Calculated properties

- tetragonal Ni2PtW(100) surface (I-4m2), 3.6 Å thick layer: vdW-DF-C09 density of states within about 0.2 eV of the Fermi level 0.877 states/eV per atom
- TiVW (P4/nmm), (100) surface, 10.8 Å film: HSE06 density of states within about 0.2 eV of the Fermi level 0.807 states/eV per atom
- SrPt2GaGe (P4/nmm): TM density of states within about 0.2 eV of the Fermi level 0.562 states/eV per atom
- PtAl3 (Pnma), (010) surface, 11.5 Å film: HSE06 density of states within about 0.2 eV of the Fermi level 0.220 states/eV per atom